r2SCAN meta-GGA gives glaserite-type K3NaCr2O8 (remark: doubtful: it includes the strain energy of another functional's geometry) a formation enthalpy of -2.11 eV atom⁻¹.
GGA-PBE predicts that stannite copper cadmium germanium selenide (remark: doubtful: it includes the strain energy of another functional's geometry) has a formation enthalpy of -0.34 eV atom⁻¹.
rev-vdW-DF2 predicts that the gallium nitride Ga4N in P-43m, #215 has a formation enthalpy of 0.18 eV atom⁻¹.
PET-OMat-S (machine-learned potential) gives Sn3Ge2C9 in R3m a formation enthalpy of 0.99 eV atom⁻¹.